First-principles data

Crystal, System, Functional, Remark, Harmonic normal-mode frequency [cm^-1]
(101)-oriented alpha-cristobalite SiO2 with 4.9 Q3 Si-OH surface sites per nm², "band of the bend of OH bonded to In (mixed with the torsion of OH bonded to Si; the lower in wavenumber of 2 such; one mode per cell) at the reacting site after the step In-O-H* + HfCl4 → In-O-HfCl3* + HCl (earlier: InMe3 binds at O-H and loses Me as CH4, then H2O replaces the grafted group's Me with OH, releasing CH4 (twice)), 1.6 nm² cell", rev-vdW-DF2, such values missed their lab check in r2SCAN+rVV10; the product may have lower forms, 761